DFT results

crystal; symmetry; functional; electronic DOS at the Fermi energy [per eV per atom]
D019 Fe3Ga; P6_3/mmc; r2SCAN; 0.49
MgAg4Ga3; C2/m; r2SCAN; 0.28